Calculated properties

gas-phase reaction PdCp(allyl) → Pd(allyl) + Cp by PBE0-D3(BJ) => shortest Pd-C distance to the leaving ligand in the reactant 2.273 Å, longest Pd-C distance to the leaving ligand in the reactant 2.414 Å, total Wiberg-Mayer bond order to the leaving ligand 0.74, Bader charge on the leaving ligand in the reactant -0.30 e, electronic dissociation energy to unrelaxed fragments 350 kJ/mol